{"formula": "WOI(ads) on Si-terminated WSi2(112), tetragonal phase", "xc": "rev-vdW-DF2", "d_min(W–Si), adsorbate W to surface Si [angstrom]": 2.52, "shortest W-W bond length at the adsorbate/surface interface [angstrom]": 3.17, "d_min(O–Si), adsorbate O to surface Si [angstrom]": 1.69, "tungsten–iodine bond length in the adsorbate [angstrom]": 2.67, "tungsten–oxygen bond length in the adsorbate [angstrom]": 1.94}